Computed values

| Formula | Space group | Case | Method | Surface energy [J/m^2] |
|---|---|---|---|---|
| Nb4AlC2 | Cmcm | (001) facet | GGA-PBEsol | 2.47 |